{"compound": "AgPO3", "space_group": "P21/c", "method": "r2SCAN", "effective mass of electrons normal to the (100) plane [m_e]": 0.49, "electron effective mass along b [m_e]": 0.51, "c-axis electron effective mass [m_e]": 0.55}